Simulation summary

Task: estimate the r2SCAN + T-matrix and Boltzmann transport result for O on Te's site in ZnTe [F-43m] (neutral, O relaxed off the site, 1e20 defects/cm³) (remark: this method missed its lab check).
Answer: mean phonon-defect scattering rate from the force-constant change alone (0.5 THz) 0.45 ns⁻¹, mean phonon-defect scattering rate from the force-constant change alone (1 THz) 36 ns⁻¹, mean phonon-defect scattering rate from the force-constant change alone (1.5 THz) 45 ns⁻¹ and mean phonon-defect scattering rate from the force-constant change alone (2 THz) 78 ns⁻¹

Q: What does r2SCAN with semicore states give for an O atom (bonded to 3 In and 1 Zn at 2.07 to 2.22 Å) in In-Ga-Zn oxide (amorphous, 3:1:1 metal atomic ratio) (melt-quench model no. 5, without defects) (remark: such values missed their lab check; a learned potential made the glass)?
A: The quadrupole coupling C_Q of ¹⁷O is 0.84 MHz.

Task: estimate the PBE0-D3(BJ)//ωB97X-D3(BJ) result for the gas-phase dissociative electron attachment e⁻ + ScCl2(NMe2) → ScCl(NMe2) + Cl⁻ (remark: not checked against measurements).
Answer: thermochemical threshold energy at 0 K 1.80 eV

Task: estimate the HSE06 result for a zirconium–oxygen divacancy (V_Zr–V_O) in ordered Hf0.5Zr0.5O2 [Pc] (O site, CN = 2 Hf + 2 Zr, ⟨d⟩ = 2.19 Å, M = 0 μB (q = +2) and 1 μB (q = +1), metastable geometry for q = +1) (remark: a lower electronic state was found; from an extrapolated curve; such values missed their lab check).
Answer: relaxation energy (charge +1, from the geometry of charge +2) 4.44 eV

Q: What does transition-state theory on ωB97M-V//r2SCAN+rVV10 give for the reaction O-H* + VO(OiPr)3 → O-VO(OiPr)2* + iPrOH (first ligand exchange) on OH-terminated α-Al2O3(0001) with a bridging-OH coverage of 15.3 per nm² (periodic surface cell, 1.37 nm²) (remark: r2SCAN+rVV10 missed its lab check on barriers)?
A: The log10 of the rate constant of crossing the barrier in s⁻¹ (from the adsorbed state, 100 °C) is -4.1, the log10 of the rate constant of crossing the barrier in s⁻¹ (from the adsorbed state, 200 °C) is -0.6, the log10 of the rate constant of crossing the barrier in s⁻¹ (from the adsorbed state, 300 °C) is 1.6 and the log10 of the rate constant of crossing the barrier in s⁻¹ (from the adsorbed state, 400 °C) is 3.2.

Q: What does a mean-field microkinetic model on optB88-vdW//rev-vdW-DF2 (worse than guessing on published processes) give for thermal ALD of ScSi on Sc/Si-terminated ScSi(010) (axes c < a < b) from Sc(acac)3, then SiH4 (doses: 10 Pa for 2 s then 100 Pa for 10 s, with 5 s purges, acac: acetylacetonate) (remark: this model missed its lab check; the model has no silicide that is richer in Si; the precursor already loosens a ligand as it lands; the model has no sink for the precursor's carbon, so any that stays limits growth; no growth of ScSi, with solid SiC favoured; that may be false, as this functional puts deposition too far uphill)?
A: The net Sc growth per cycle (100 °C) is 0.00 atoms/nm², the net Sc growth per cycle (200 °C) is 0.00 atoms/nm², the net Sc growth per cycle (300 °C) is 0.00 atoms/nm² and the net Sc growth per cycle (400 °C) is 0.00 atoms/nm².

Task: estimate the rev-vdW-DF2 result for a single Rh_Ru defect on a site 0.8 Å under the stepped (10-15) surface of Ru (remark: this method missed its lab check on pure metals).
Answer: substitution energy (Rh taken from solid Rh, Ru returned to solid Ru) -0.23 eV and segregation energy (from the like site 3.9 Å deep, negative if this site is favored) -0.21 eV

Q: What does RPBE//r2SCAN+rVV10 give for the etch step *TaOCl + *Cl → TaOCl2(g) (the Ta is an adatom, and takes Cl from the terrace) on Ta(110) bearing 0.8 terrace Cl per nm² (1.23 nm^2 surface supercell) (remark: not checked against measurements; a higher saddle may lie on the way)?
A: The activation barrier is 1.00 eV and the reverse barrier (from the adsorbed products) is 0.11 eV.

Task: estimate the r2SCAN molecular dynamics result for the oxygen recoil atom in IGZO (InGaZnO4) (layered Ga/Zn-ordered phase, axes b < a < c, first shell 2 Ga and 2 Zn, N = 182, 0 K, initial velocity along [0.39 -1 -0.17], 62° from the nearest neighbour bond, O atom 4.2 Å along the track at 0.5 Å impact parameter) (remark: not checked against measurements).
Answer: energy stored in the relaxed damage (after a recoil of 14.3 eV) 6.19 eV

Task: estimate the PBEsol on HSE06 geometries result for a vacancy on the O sublattice next to P on the Si site (V_O–P_Si) in zircon-type ZrSiO4 (charge 0, spin 1/2, about Cs symmetry, nucleus: Zr with 7 O at 2.15 to 2.29 Å, with the most spin) (remark: hardly checked against measurements for such a metal; the orbital term is left out, and may be large; the isotropic part lacks core polarization).
Answer: axial ⁹¹Zr hyperfine coupling b (A∥ = a + 2b) -14.5 MHz

Task: estimate the result of a collision-limit estimate on CCSD(T)//PBE0-D3(BJ) for the gas-phase reaction Cu(OH) → Cu + OH (remark: not checked against measurements; a large T1 diagnostic; the program warned about an electronic state).
Answer: log10 of an upper bound on the high-pressure rate constant in s⁻¹ (200 °C) -19.4, log10 of an upper bound on the high-pressure rate constant in s⁻¹ (300 °C) -13.3 and log10 of an upper bound on the high-pressure rate constant in s⁻¹ (400 °C) -9.0

Q: What does rev-vdW-DF2 give for the band of the in-plane vibration of H bonded to three Mo (mixed with the up-and-down vibration of H bonded to three Mo; the higher in wavenumber of 2 such; one mode per cell) at the reacting site after the step aniline → NHPh* + H* (aniline dissociates at a bond to H) on bare Mo(110) (1.1 nm² cell) (remark: such values missed their lab check in r2SCAN+rVV10; the product may have lower forms)?
A: The harmonic wavenumber is 833 cm-1.

Q: What does r2SCAN on HSE06 geometries give for Nb on Hf's site next to Y on Hf's site in monoclinic HfO2 [P21/c] (charge -1, spin 1/2, about C1 symmetry, nucleus: O with 1 Nb at 2.02 Å and 2 Hf at 2.07 to 2.12 Å, 2.02 Å from the atom with the most spin)?
A: The net spin on the atom (in its Voronoi cell) is 0.032 electrons.

Task: estimate the r²SCAN result for an In atom (bonded to 6 O; 3.77 Å from the defect) at an O vacancy holding one H (charge -1; as H on metal; the missing O was bonded to 1 In, 1 Ga and 2 Zn; nearest metals Ga at 1.8 Å, Zn at 1.8 Å, In at 2.4 Å, Zn at 2.4 Å and Ga at 2.6 Å) in amorphous In-Ga-Zn oxide (In:Ga:Zn = 3:2:1) (remark: not checked against measurements; a learned potential made the glass; it may ionize in a larger cell; metals trap two of the electrons, and in HSE06 such forms are almost never as stable as charge +1; without the cell's charged background, about 0.2 eV higher per unit of positive charge; with the core hole its sign may differ).
Answer: initial-state In 1s binding-energy shift (relative to its element's mean in the defect-free film) 0.17 eV and initial-state In 1s binding-energy shift (relative to the same atom without the defect) -0.16 eV

Q: What does binary-encounter-Bethe (BEB) theory on G0W0 levels//ωB97X-D3(BJ) give for gaseous CH2tBu (name: neopentyl radical) (remark: this method missed its lab check)?
A: The peak total electron-impact ionization cross section is 14.7 Å².

Q: What does PBEsol ΔSCF on r2SCAN geometries give for Li on Al's site next to a vacancy of N in wurtzite AlN [P63mc] (charge +1, atom: N with 3 Al at 1.81 to 1.84 Å and 1 Li at 1.92 Å, 1.9 Å from the defect) (remark: such values missed their lab check)?
A: The core-level N 1s binding-energy shift (relative to the perfect crystal) is -0.79 eV.

Q: What does r2SCAN + Landauer transport give for Mg on the Ru site at the Σ3 (111)[1-10] symmetric tilt grain boundary of CsCl-type RuAl (with 1.62 solute atoms per square nanometre) (remark: this method missed its lab check on pure metals' clean boundaries; may not be converged)?
A: The specific resistance added to the clean boundary's is 0.13 fΩ m², the specific resistance is 1.63 fΩ m², the mean electron reflection probability is 69.4 % and the Landauer conductance per area is 0.4248 ×10¹⁵ S/m².

Q: What does r²SCAN give for GaSb:Se (F-43m, [Se] = 1.1×10²¹ cm⁻³, 6.25% of the Sb sublattice) (periodically repeated neutral impurity, at the pure host's r2SCAN+rVV10 lattice constants, SOC not included) (remark: not checked against measurements)?
A: The number of free electrons per dopant is 1.

Q: What does r²SCAN give for TiB2 [P6/mmm] (AlB2-type structure, in tension along [10-10], other stresses relaxed)?
A: The volume change (at 1% tensile strain) is 0.7 %, the volume change (at 2.5% tensile strain) is 1.8 %, the volume change (at 5% tensile strain) is 3.7 %, the volume change (at 7.5% tensile strain) is 5.6 %, the volume change (at 10% tensile strain) is 7.4 % and the volume change (at 12.5% tensile strain) is 9.1 %.

Q: What does r2SCAN + Landauer transport give for Sn substituting for Al at the Σ5 (310)[001] symmetric tilt grain boundary in θ-CuAl2 (with 1.1 solute atoms per square nanometre) (remark: this method missed its lab check on pure metals' clean boundaries; may include another fault beside the boundary; may not be converged)?
A: The specific resistance added to the clean boundary's is 0.024 fΩ m², the specific resistance is 0.526 fΩ m², the mean electron reflection probability is 32.8 % and the Landauer conductance per area is 0.6229 ×10¹⁵ S/m².

Task: estimate the r²SCAN result for interstitial H near the pseudomorphic Al0.5Ga0.5N/GaN(0001) interface (0.1 Å into the Al0.5Ga0.5N from interface 2, the N face, (000-1), of GaN against Al0.5Ga0.5N, bonded to 1 Ga + 1 N at charge +1, bonded to 2 Al + 1 Ga at charge -1) (remark: one site in one model; the same calculation in HSE06 missed its lab check).
Answer: effective correlation energy U (charge 0) -1.66 eV

Task: estimate the RPBE//rev-vdW-DF2 result for splitting of chemisorbed SiClI into adsorbed SiI and a chlorine adatom on Si-terminated Mo5Si3(110).
Answer: activation barrier from the adsorbed reactant 0.82 eV

Q: What does r²SCAN give for the Si→Mn substitution at the coincident-site-lattice interface of C54 TiSi2(001) and 2H (wurtzite) AlN(000-1) with N termination (substitution for Si, distance to interface plane 2.9 Å, 1 solute/0.79 nm², 4:9 surface cells, twisted by 0.1°, AlN strained by 2.5% and 1.9% in plane, shortest axis a and longest c) (remark: not checked against measurements; an idealized interface, with no sites tried inside the AlN)?
A: The segregation energy from a substitutional site in bulk TiSi2 (negative if bound) is -1.73 eV.

Task: estimate the rev-vdW-DF2//r2SCAN+rVV10 result for the reaction O-Cu(acac)* + N2H4 → O-Cu(NHNH2)* + Hacac (co-reactant's ligand exchange; following O-H* + Cu(acac)2 → O-Cu(acac)* + Hacac; the grafted Cu is bonded to one O of the surface) on α-cristobalite SiO2(101) with 4.9 single Si-OH groups per nm² (periodic surface cell, 1.63 nm²) (remark: not checked against measurements).
Answer: adsorption energy before reaction (negative if bound) -1.23 eV, reaction energy (from the separated reactants to the separated products) 0.04 eV, reaction energy (from the separated reactants to the separated products, at the best site found) -0.05 eV, reaction energy (from the separated reactants to the adsorbed products, before desorption) -0.05 eV and desorption energy of the gaseous product 0.10 eV